First-principles data

formula & space group & system & method & remark & anisotropic component (A∥ − A_iso)/2 of the ⁹¹Zr hyperfine tensor [MHz] \\
\hline
monoclinic ZrO2 & P21/c & Ga on Zr's site next to Nb on Zr's site, charge -1, spin 1/2, about C1 symmetry, nucleus: Zr with 7 O at 2.06 to 2.27 Å, 3.43 Å from the atom with the most spin & DD-PBE0 on HSE06 geometries & hardly checked against measurements for such a metal; the isotropic part lacks core polarization & 0.60 \\